Rh₂Cu₅ (C2/c)
functional: r2SCAN meta-GGA
minimum distance between any two atoms: 2.494 Å

K₂SnBr₄ (C2/m)
functional: HSE06 hybrid DFT
minimum distance between any two atoms: 2.938 Å